m-zirconia, Rh substitutional on Zr, charge +1, spin 1, about C1 symmetry, nucleus: O with 1 Rh at 1.91 Å and 2 Zr at 2.13 to 2.14 Å, 1.91 Å from the atom with the most spin, mean of 2 alike
functional: r2SCAN on HSE06 geometries
quadrupolar coupling constant χ of oxygen-17: -6.14 MHz
N↑ − N↓ in the atom's Voronoi cell: 0.096 electrons

rutile titanium dioxide, complex of a Mg substitutional on Ti and an Al substitutional on Ti, charge 0, spin 1/2, about C1 symmetry, nucleus: O with 1 O at 1.33 Å, 1 Al at 2.04 Å and 1 Ti at 2.23 Å, with the most spin
functional: r2SCAN on HSE06 geometries
remark: a lower, rearranged state exists
quadrupolar coupling constant χ of oxygen-17: -14.5 MHz
N↑ − N↓ in the atom's Voronoi cell: 0.445 electrons

ferroelectric orthorhombic hafnium oxide, complex of a Zr substitutional on Hf and an Y substitutional on Hf, charge 0, spin 1/2, about C1 symmetry, nucleus: O with 2 Hf at 2.02 to 2.13 Å and 1 Y at 2.43 Å, 2.35 Å from the atom with the most spin
functional: r2SCAN on HSE06 geometries
remark: the electron may be partly the host's own
quadrupolar coupling constant χ of oxygen-17: -5.53 MHz
N↑ − N↓ in the atom's Voronoi cell: 0.351 electrons

α-Al2O3 [R-3c], Mg on Al's site next to Zn on Al's site, charge -1, spin 1/2, about C1 symmetry, nucleus: O with 3 Al at 1.82 to 1.96 Å and 1 Mg at 2.09 Å, 2.73 Å from the atom with the most spin
functional: r2SCAN on HSE06 geometries
remark: HSE06, which gave the structure, may spread the hole too far; the sign means little, as η is near 1
quadrupolar coupling constant χ of oxygen-17: -1.60 MHz

β-Ga2O3 [C2/m], Mg on Ga's site next to Mg on Ga's site, charge +1, spin 3/2, on the Ga site with 6 O at a mean 2.00 Å and the Ga site with 6 O at a mean 2.00 Å, about C1 symmetry, nucleus: O with 2 Ga at 1.91 to 2.12 Å and 1 Mg at 2.15 Å, with the most spin
functional: r2SCAN on HSE06 geometries
quadrupolar coupling constant χ of oxygen-17: -11.9 MHz
N↑ − N↓ in the atom's Voronoi cell: 0.771 electrons

rutile SnO2 [P42/mnm], Ga on Sn's site next to N on O's site, charge -1, spin 1/2, about C2v symmetry, nucleus: O with 3 Sn at 2.04 to 2.09 Å, 2.71 Å from the atom with the most spin
functional: r2SCAN on HSE06 geometries
quadrupolar coupling constant χ of oxygen-17: 5.96 MHz
N↑ − N↓ in the atom's Voronoi cell: 0.000 electrons

HfZrO4 [Pc], Mg on Hf's site next to W on Hf's site, polar orthorhombic phase, Hf and Zr in alternate (001) planes, charge -2, spin 1, about C1 symmetry, nucleus: O with 1 W at 2.09 Å, 2 Zr at 2.16 to 2.25 Å and 1 Hf at 2.24 Å, 2.09 Å from the atom with the most spin
functional: DFT-HSE06
remark: the sign means little, as η is near 1
quadrupolar coupling constant χ of oxygen-17: 1.52 MHz
η: 0.90

hexagonal lanthanum oxide, Y substitutional on La, charge +1, spin 1/2, about C1 symmetry, nucleus: O with 1 Y at 2.26 Å and 3 La at 2.38 to 2.52 Å, 2.96 Å from the atom with the most spin
functional: r2SCAN on HSE06 geometries
quadrupolar coupling constant χ of oxygen-17: -1.95 MHz
N↑ − N↓ in the atom's Voronoi cell: 0.083 electrons

zircon (ZrSiO4), complex of H at an interstitial site and an O monovacancy, charge -2, spin 1/2, about C1 symmetry, nucleus: O with 1 Si at 1.62 Å and 2 Zr at 2.19 to 2.21 Å, 3.71 Å from the atom with the most spin
functional: r2SCAN on HSE06 geometries
quadrupolar coupling constant χ of oxygen-17: -2.62 MHz
N↑ − N↓ in the atom's Voronoi cell: 0.037 electrons

rutile germanium dioxide, Sc substitutional on Ge, charge 0, spin 1/2, about Cs symmetry, nucleus: O with 2 Ge at 1.82 to 1.84 Å and 1 Sc at 2.02 Å, 2.86 Å from the atom with the most spin, mean of 2 alike
functional: DFT-HSE06
remark: the sign means little, as η is near 1
quadrupolar coupling constant χ of oxygen-17: 5.77 MHz
η: 0.90

B4 zinc oxide, complex of a Mg substitutional on Zn and a Cu substitutional on Zn, charge +1, spin 1, about C1 symmetry, nucleus: O with 1 Cu at 1.89 Å and 3 Zn at 1.99 to 2.04 Å, 1.89 Å from the atom with the most spin
functional: r2SCAN on HSE06 geometries
quadrupolar coupling constant χ of oxygen-17: -1.62 MHz
N↑ − N↓ in the atom's Voronoi cell: 0.151 electrons

cubic yttrium oxide [Ia-3, cubic], Si substitutional on Y, charge 0, spin 1/2, on the Y site with 6 O at a mean 2.28 Å, about C1 symmetry, nucleus: O with 4 Y at 2.21 to 2.30 Å, 4.17 Å from the atom with the most spin
functional: DD-PBE0 on HSE06 geometries
remark: this charge is never the stable one; the sign means little, as η is near 1
quadrupolar coupling constant χ of oxygen-17: 0.81 MHz

α-quartz silica [P3_221, trigonal], complex of Cu at an interstitial site and a Sn substitutional on Si, charge +2, spin 1/2, about C1 symmetry, nucleus: O with 1 Si at 1.67 Å, 1 Sn at 1.97 Å and 1 Cu at 2.09 Å, 2.09 Å from the atom with the most spin
functional: r2SCAN on HSE06 geometries
quadrupolar coupling constant χ of oxygen-17: 5.41 MHz
N↑ − N↓ in the atom's Voronoi cell: 0.057 electrons

rock-salt magnesium oxide, complex of a Sc substitutional on Mg and a Sc substitutional on Mg, charge 0, spin 1, about D2h symmetry, nucleus: O with 6 Mg at 2.08 to 2.11 Å, 4.7 Å from the atom with the most spin, mean of 2 alike
functional: r2SCAN on HSE06 geometries
quadrupolar coupling constant χ of oxygen-17: 0.58 MHz
N↑ − N↓ in the atom's Voronoi cell: 0.001 electrons

zircon-type hafnium silicate, complex of a F substitutional on O and a F substitutional on O, charge +1, spin 1/2, about C2 symmetry, nucleus: O with 1 Si at 1.63 Å and 2 Hf at 2.19 to 2.24 Å, 1.63 Å from the atom with the most spin, mean of 2 alike
functional: r2SCAN on HSE06 geometries
remark: this charge is never the stable one; the sign means little, as η is near 1
quadrupolar coupling constant χ of oxygen-17: -3.17 MHz